First-principles data

formula, system, functional, remark, 0 K thermochemical limit for the reaction [eV]
gas-phase ion-pair formation e⁻ + AlMeCl → AlMe⁺ + Cl⁻ + e⁻, -, PBE0-D3(BJ)//ωB97X-D3(BJ), not checked against measurements, 7.86
ion-pair production in the gas phase (e + VOBr₂ → VOBr⁺ + Br⁻ + e), -, B2GP-PLYP-D3(BJ)//ωB97X-D3(BJ), not checked against measurements, 8.83
gas-phase dissociative electron attachment e⁻ + NsBu2 → CH3CH2CH(CH3)N⁻ + CH3CHCH2CH3, parent molecule: di-sec-butylaminyl radical, ωB97M-V//ωB97X-D3(BJ), not checked against measurements, 2.84
the gas-phase dissociative electron attachment e⁻ + Si(O)Me2 → SiMe2⁻ + O, -, B2GP-PLYP-D3(BJ)//ωB97X-D3(BJ), not checked against measurements, 6.19
dissociative electron attachment to gas-phase ReOF₅ yielding ReF₅⁻ + O, -, B2GP-PLYP-D3(BJ)//ωB97X-D3(BJ), not checked against measurements, 2.06
gas-phase dissociative ionization e⁻ + TeMe(CF3) → Te(CF3)⁺ + CH3 + 2 e⁻, -, CCSD(T)//ωB97X-D3(BJ), not checked against measurements, 11.54
dissociative electron attachment to gas-phase IrOF₂ yielding IrF₂⁻ + O, -, ωB97M-V//ωB97X-D3(BJ), not checked against measurements, 1.35
"gas-phase dissociative attachment (e + AlH₂(OH₂) → H + AlH(OH₂)⁻, anion made up of weakly associated fragments)", -, ωB97M-V//ωB97X-D3(BJ), not checked against measurements, 2.07
the gas-phase dissociative ionization e⁻ + Ir(acac)(cod) → Ir(cod) + acac⁺ (rearranged) + 2 e⁻, "acac: acetylacetonato, cod: 1,5-cyclooctadiene", PBE0-D3(BJ)//ωB97X-D3(BJ), not checked against measurements, 13.42
gas-phase dissociative ionization e⁻ + NEt3 → CH3CH2N(CH2)CH2CH3 + CH3⁺ + 2 e⁻, parent molecule: triethylamine, PBE0-D3(BJ)//ωB97X-D3(BJ), -, 13.24
gas-phase dissociative ionization e⁻ + Ta(NtBu)H2 → TaH2 + NtBu⁺ (rearranged) + 2 e⁻, -, r2SCAN-D4//ωB97X-D3(BJ), not checked against measurements; a ground state's spin is unsure, 12.18
H-atom loss on electron ionization of gaseous ScH₂ (products: ScH⁺ + H + 2 e⁻), -, CCSD(T)//ωB97X-D3(BJ), not checked against measurements, 9.14
ion-pair production in the gas phase (e + CH₃CCl₃ → CH₃CCl₂⁺ + Cl⁻ + e), "parent molecule: 1,1,1-trichloroethane", B2GP-PLYP-D3(BJ)//ωB97X-D3(BJ), not checked against measurements, 7.15
gas-phase ion-pair formation e⁻ + SnMe3F → SnMe3⁺ + F⁻ + e⁻, -, PBE0-D3(BJ)//ωB97X-D3(BJ), not checked against measurements, 8.26
reaction MoO₂Br₂(g) + e⁻ → MoOBr₂(g) + O⁻(g), -, PBE0-D3(BJ)//ωB97X-D3(BJ), not checked against measurements, 4.46
neutral THF loss from gaseous ZnCl₂(thf) upon electron attachment to give ZnCl₂⁻, thf: tetrahydrofuran, PBE0-D3(BJ)//ωB97X-D3(BJ), not checked against measurements, -0.38
Br-atom loss on electron ionization of gaseous BOBr (products: BO⁺ + Br + 2 e⁻), -, CCSD(T)//ωB97X-D3(BJ), not checked against measurements, 17.33
V(NH₂)₂⁻ formation through loss of neutral NH₂ in DEA to gaseous V(NH₂)₃, -, r2SCAN-D4//ωB97X-D3(BJ), not checked against measurements; a ground state's spin is unsure, 3.12
gas-phase ion-pair formation e⁻ + Si2H5(NiPr2) → SiH3SiH2NCH(CH3)2⁺ (rearranged) + iPr⁻ + e⁻, parent molecule: (diisopropylamino)disilane, r2SCAN-D4//ωB97X-D3(BJ), not checked against measurements, 8.14
the gas-phase ion-pair formation e⁻ + In(NHMe) → In⁺ + NHMe⁻ + e⁻, -, B2GP-PLYP-D3(BJ)//ωB97X-D3(BJ), not checked against measurements, 8.12
the gas-phase ion-pair formation e⁻ + SiCpMe3 → SiMe3⁺ + Cp⁻ + e⁻, -, r2SCAN-D4//ωB97X-D3(BJ), not checked against measurements, 7.57
gas-phase dipolar dissociation e⁻ + Ir(PH₃) → PH₃⁺ + Ir⁻ + e⁻, -, PBE0-D3(BJ)//ωB97X-D3(BJ), not checked against measurements, 10.41
gas-phase dissociative electron attachment e⁻ + RhCp(CO)(py) → Rh(CO)(py) + Cp⁻, py: pyridine, r2SCAN-D4//ωB97X-D3(BJ), not checked against measurements, 1.38
electron ionization of gaseous AlF₃(CO) with neutral loss of AlF₃ to leave CO⁺ and 2 free electrons, -, ωB97M-V//ωB97X-D3(BJ), not checked against measurements, 14.79
gas-phase dissociative ionization e⁻ + BCl(NMe2)2 → B(NMe2)2 + Cl⁺ + 2 e⁻, -, ωB97M-V//ωB97X-D3(BJ), not checked against measurements, 18.31
gas-phase ion-pair formation e⁻ + AsCl2(OEt) → AsCl2⁻ + OEt⁺ (rearranged) + e⁻, -, PBE0-D3(BJ)//ωB97X-D3(BJ), not checked against measurements; a ground state's spin is unsure, 7.74
dissociative electron attachment to gas-phase CHF₂CF₂CHF₂ yielding CHF₂CF₂CF₂⁻ + H, "parent molecule: 1,1,2,2,3,3-hexafluoropropane", r2SCAN-D4//ωB97X-D3(BJ), not checked against measurements, 2.44
gas-phase dissociative ionization e⁻ + MoCpBr → MoBr + Cp⁺ + 2 e⁻, -, r2SCAN-D4//ωB97X-D3(BJ), not checked against measurements, 11.75
the gas-phase ion-pair formation e⁻ + HfF4(C2H4) → HfF3(C2H4)⁺ + F⁻ + e⁻, -, ωB97M-V//ωB97X-D3(BJ), not checked against measurements, 9.88
the gas-phase dissociative electron attachment e⁻ + BMe2Et → BMeEt + CH3⁻, -, r2SCAN-D4//ωB97X-D3(BJ), not checked against measurements, 4.19
gas-phase dissociative electron attachment e⁻ + TiMeCl → TiMe + Cl⁻, -, r2SCAN-D4//ωB97X-D3(BJ), not checked against measurements, 1.37
electron ionization of gaseous Fe(C₂H₄)(CO)₄ with neutral loss of Fe(CO)₄ to leave C₂H₄⁺ and 2 free electrons, -, PBE0-D3(BJ)//ωB97X-D3(BJ), not checked against measurements; the double hybrid and the other functionals disagree; a ground state's spin is unsure, 11.36